Calculated properties

Interstitial Ta in γ-InSe in R3m (with the pure elements as reservoirs) was studied in HSE (remark: a lower state may be missing; a hybrid suits this metal reservoir poorly; not checked against measurements), where its formation energy ΔEf with the Fermi level at the center of the bandgap equals 2.79 eV, its most stable charge state with the Fermi level at midgap equals 2 e, its formation energy at the VBM for charge state +3 equals 1.41 eV, its formation energy at the VBM for charge state +2 equals 1.64 eV and its formation energy at the VBM for charge state -1 equals 4.64 eV. Within HSE, Ru_i in B-Nb2O5 (chemical potentials referenced to the elemental phases) (remark: a lower state may be missing; a hybrid suits this metal reservoir poorly; not checked against measurements) is found to have a formation energy ΔEf with the Fermi level at the center of the bandgap of -1.20 eV, a most stable charge state with the Fermi level at midgap of 3 e, a formation energy at the VBM for charge state +5 of -10.88 eV, a formation energy at the VBM for charge state +4 of -9.38 eV, a formation energy at the VBM for charge state +3 of -7.46 eV and a formation energy at the VBM for charge state +2 of -5.20 eV. Within r2SCAN+rVV10 with HSE06 band edges, W_Ga in GaSb-I (chemical potentials referenced to the elemental phases) (remark: an unsure finite-size correction; not checked against measurements) is found to have a formation energy ΔEf with the Fermi level at the center of the bandgap of 3.96 eV and a most stable charge state with the Fermi level at midgap of 1 e. Zn on Ga's site in GaAl7N8 in Cm (an ordered alloy, with the pure elements as reservoirs) was studied in rev-vdW-DF2 with HSE06 band edges (remark: not checked against measurements), where its formation energy ΔEf with the Fermi level at the center of the bandgap equals 1.34 eV and its most stable charge state with the Fermi level at midgap equals -1 e. Ta_In in ordered In0.125Al0.875N in Cm (ordered alloy, chemical potentials referenced to the elemental phases) was studied in r2SCAN with HSE06 band edges (remark: not checked against measurements), where its formation energy ΔEf with the Fermi level at the center of the bandgap equals -2.07 eV and its most stable charge state with the Fermi level at midgap equals 2 e. W_Y in cubic Y2O3 (Wyckoff 8a site with 6 O neighbours, mean distance 2.28 Å, chemical potentials set to the elemental phases) was studied in rev-vdW-DF2 with HSE06 band edges (remark: not checked against measurements), where its formation energy ΔEf with the Fermi level at the center of the bandgap equals 5.00 eV and its most stable charge state with the Fermi level at midgap equals 2 e. Ni on Zn's site in ZnTe in F-43m (with the pure elements as reservoirs) was studied in rev-vdW-DF2 with HSE06 band edges (remark: not checked against measurements), where its formation energy ΔEf with the Fermi level at the center of the bandgap equals 1.29 eV and its most stable charge state with the Fermi level at midgap equals -1 e. Within r2SCAN with HSE06 band edges, B_N in sinoite (Si2ON2) (chemical potentials referenced to the elemental phases) (remark: not checked against measurements) is found to have a formation energy ΔEf with the Fermi level at the center of the bandgap of 5.38 eV and a most stable charge state with the Fermi level at midgap of -1 e. Sb on Cd's site in wurtzite CdSe in P63mc (with the pure elements as reservoirs) was studied in HSE (remark: not checked against measurements), where its formation energy ΔEf with the Fermi level at the center of the bandgap equals 1.87 eV, its most stable charge state with the Fermi level at midgap equals 1 e, its formation energy at the VBM for charge state +2 equals 0.82 eV and its formation energy at the VBM for charge state +1 equals 1.08 eV. Si_i in cubic Sc2O3 (chemical potentials referenced to the elemental phases) was studied in HSE (remark: a lower state may be missing; not checked against measurements), where its formation energy ΔEf with the Fermi level at the center of the bandgap equals 0.72 eV, its most stable charge state with the Fermi level at midgap equals 4 e, its formation energy at the VBM for charge state +4 equals -10.70 eV, its formation energy at the VBM for charge state +2 equals -3.11 eV, its formation energy at the VBM for charge state 0 equals 6.02 eV and its formation energy at the VBM for charge state -2 equals 16.02 eV. Sn_Se in 2H-MoSe2 in P63/mmc (chemical potentials referenced to the elemental phases) was studied in HSE (remark: not checked against measurements), where its formation energy ΔEf with the Fermi level at the center of the bandgap equals 2.84 eV, its most stable charge state with the Fermi level at midgap equals -1 e, its formation energy at the VBM for charge state 0 equals 2.93 eV, its formation energy at the VBM for charge state -1 equals 3.55 eV and its formation energy at the VBM for charge state -2 equals 4.54 eV. Within HSE, K_i in CuAu-I Ga0.5Al0.5As (ordered alloy, chemical potentials referenced to the elemental phases) (remark: a lower state may be missing; not checked against measurements) is found to have a formation energy ΔEf with the Fermi level at the center of the bandgap of 2.77 eV, a most stable charge state with the Fermi level at midgap of 1 e and a formation energy at the VBM for charge state +1 of 1.84 eV. Within rev-vdW-DF2 with HSE06 band edges, Mo_W in tungstenite (WS2) in P63/mmc (chemical potentials referenced to the elemental phases) (remark: not checked against measurements) is found to have a formation energy ΔEf with the Fermi level at the center of the bandgap of -0.23 eV and a most stable charge state with the Fermi level at midgap of 0.00 e. Within rev-vdW-DF2 with HSE06 band edges, Co on Si's site in zinc-blende GeSi in F-43m (with the pure elements as reservoirs) (remark: not checked against measurements) is found to have a formation energy ΔEf with the Fermi level at the center of the bandgap of 1.52 eV and a most stable charge state with the Fermi level at midgap of 0.00 e. Within r2SCAN with HSE06 band edges, Ga on Ba's site in tetragonal BaTiO3 in P4mm (with the pure elements as reservoirs) (remark: the perfect host is probably unstable at 0 K; not checked against measurements) is found to have a formation energy ΔEf with the Fermi level at the center of the bandgap of 4.20 eV and a most stable charge state with the Fermi level at midgap of 1 e. Within rev-vdW-DF2 with HSE06 band edges, Co on Sc's site in ScAl7N8 in Cm (an ordered alloy, with the pure elements as reservoirs) (remark: not checked against measurements) is found to have a formation energy ΔEf with the Fermi level at the center of the bandgap of 4.80 eV and a most stable charge state with the Fermi level at midgap of 0.00 e. Within rev-vdW-DF2 with HSE06 band edges, W_i in α-Al2O3 in R-3c (chemical potentials referenced to the elemental phases) (remark: a lower state may be missing; an unsure finite-size correction; the guest may have taken a host atom's site; not checked against measurements) is found to have a formation energy ΔEf with the Fermi level at the center of the bandgap of 10.42 eV and a most stable charge state with the Fermi level at midgap of 3 e. Ru_i in 2H-WSe2 (chemical potentials referenced to the elemental phases) was studied in r2SCAN+rVV10 with HSE06 band edges (remark: a lower state may be missing; not checked against measurements), where its formation energy ΔEf with the Fermi level at the center of the bandgap equals 3.78 eV and its most stable charge state with the Fermi level at midgap equals 0.00 e. Within HSE, C_O in Cu2 O1 in Pn-3m (chemical potentials referenced to the elemental phases) (remark: not checked against measurements) is found to have a formation energy ΔEf with the Fermi level at the center of the bandgap of 5.34 eV, a most stable charge state with the Fermi level at midgap of -1 e, a formation energy at the VBM for charge state +1 of 5.46 eV, a formation energy at the VBM for charge state 0 of 5.49 eV, a formation energy at the VBM for charge state -1 of 6.36 eV and a formation energy at the VBM for charge state -2 of 8.07 eV. H_Se in orthorhombic Sb2Se3 (substitutional on Wyckoff site 4c, surrounded by 3 antimony atoms at a mean 2.87 Å, atoms taken from and returned to the pure elements) was studied in rev-vdW-DF2 with HSE06 band edges (remark: not checked against measurements), where its formation energy ΔEf with the Fermi level at the center of the bandgap equals 1.31 eV and its most stable charge state with the Fermi level at midgap equals 1 e. F_S in ordered GeSe0.75S0.25 in P-1 (ordered alloy, chemical potentials referenced to the elemental phases) was studied in rev-vdW-DF2 with HSE06 band edges (remark: not checked against measurements), where its formation energy ΔEf with the Fermi level at the center of the bandgap equals -1.43 eV and its most stable charge state with the Fermi level at midgap equals 1 e. Zn_i in C1 N4 Si2 in Aea2 (chemical potentials referenced to the elemental phases) was studied in r2SCAN with HSE06 band edges (remark: a lower state may be missing; not checked against measurements), where its formation energy ΔEf with the Fermi level at the center of the bandgap equals 2.57 eV and its most stable charge state with the Fermi level at midgap equals 0.00 e. Fe_i in cubic AlSb (chemical potentials referenced to the elemental phases) was studied in HSE (remark: a lower state may be missing; a hybrid suits this metal reservoir poorly; not checked against measurements), where its formation energy ΔEf with the Fermi level at the center of the bandgap equals 1.57 eV, its most stable charge state with the Fermi level at midgap equals 1 e, its formation energy at the VBM for charge state +1 equals 0.69 eV, its formation energy at the VBM for charge state 0 equals 2.03 eV and its formation energy at the VBM for charge state -1 equals 3.77 eV. Hf_Pb in O6 Pb2 Ti1 Zr1 in R3m (Wyckoff 3a site with 9 O neighbours, mean distance 2.77 Å, chemical potentials set to the elemental phases) was studied in HSE (remark: a lower state may be missing; a hybrid suits this metal reservoir poorly; not checked against measurements), where its formation energy ΔEf with the Fermi level at the center of the bandgap equals -4.80 eV, its most stable charge state with the Fermi level at midgap equals 2 e, its formation energy at the VBM for charge state +2 equals -8.73 eV and its formation energy at the VBM for charge state +1 equals -5.68 eV. Ru_i in B-Ta2O5 (chemical potentials referenced to the elemental phases) was studied in HSE (remark: a lower state may be missing; a hybrid suits this metal reservoir poorly; not checked against measurements), where its formation energy ΔEf with the Fermi level at the center of the bandgap equals -0.15 eV, its most stable charge state with the Fermi level at midgap equals 2 e, its formation energy at the VBM for charge state +5 equals -10.57 eV, its formation energy at the VBM for charge state +4 equals -9.16 eV, its formation energy at the VBM for charge state +3 equals -7.17 eV and its formation energy at the VBM for charge state +2 equals -4.91 eV. As_i in molybdenite (MoS2) in P63/mmc (chemical potentials referenced to the elemental phases) was studied in HSE (remark: a lower state may be missing; not checked against measurements), where its formation energy ΔEf with the Fermi level at the center of the bandgap equals 4.38 eV, its most stable charge state with the Fermi level at midgap equals -1 e, its formation energy at the VBM for charge state +3 equals 3.61 eV, its formation energy at the VBM for charge state +2 equals 3.63 eV, its formation energy at the VBM for charge state +1 equals 4.06 eV and its formation energy at the VBM for charge state -1 equals 5.11 eV. N_i in ordered InAs0.25P0.75 in P-43m (ordered alloy, chemical potentials referenced to the elemental phases) was studied in r2SCAN+rVV10 with HSE06 band edges (remark: a lower state may be missing; not checked against measurements), where its formation energy ΔEf with the Fermi level at the center of the bandgap equals 2.20 eV and its most stable charge state with the Fermi level at midgap equals 0.00 e. Within r2SCAN with HSE06 band edges, P_i in cubic BAs (chemical potentials referenced to the elemental phases) (remark: a lower state may be missing; not converged with the cell's size; not checked against measurements) is found to have a formation energy ΔEf with the Fermi level at the center of the bandgap of 6.94 eV and a most stable charge state with the Fermi level at midgap of -1 e. H_N in wurtzite InN (chemical potentials referenced to the elemental phases) was studied in rev-vdW-DF2 with HSE06 band edges (remark: an unsure finite-size correction; not checked against measurements), where its formation energy ΔEf with the Fermi level at the center of the bandgap equals -0.09 eV and its most stable charge state with the Fermi level at midgap equals 2 e. Within HSE, Cl_i in rutile MgF2 (chemical potentials referenced to the elemental phases) (remark: a lower state may be missing; not checked against measurements) is found to have a formation energy ΔEf with the Fermi level at the center of the bandgap of 3.65 eV, a most stable charge state with the Fermi level at midgap of -1 e, a formation energy at the VBM for charge state +1 of 1.69 eV and a formation energy at the VBM for charge state -1 of 8.39 eV. Within rev-vdW-DF2 with HSE06 band edges, interstitial As in BN in F-43m (with the pure elements as reservoirs) (remark: a lower state may be missing; not converged with the cell's size; the guest may have taken a host atom's site; not checked against measurements) is found to have a formation energy ΔEf with the Fermi level at the center of the bandgap of 17.37 eV and a most stable charge state with the Fermi level at midgap of 0.00 e. Mo_Ce in ceria (CeO2) (chemical potentials referenced to the elemental phases) was studied in rev-vdW-DF2 with HSE06 band edges (remark: not checked against measurements), where its formation energy ΔEf with the Fermi level at the center of the bandgap equals 4.34 eV and its most stable charge state with the Fermi level at midgap equals 2 e.